Compound & Case & Theory & Wiberg bond order from Fe to the ligand's sulfuryl O & Lowest Wiberg bond order from Fe to water & Highest Wiberg bond order from Fe to water \\
\hline
[Fe(CH$_3$O$_3$S)(H$_2$O)$_5$]²⁺(aq) & octahedral, sextet, ligand bound by 1 sulfuryl O; ligand, in any protonation state: methanesulfonate & ωB97M-V/SMD//B3LYP-D4 with no outer waters & 0.41 & 0.23 & 0.27 \\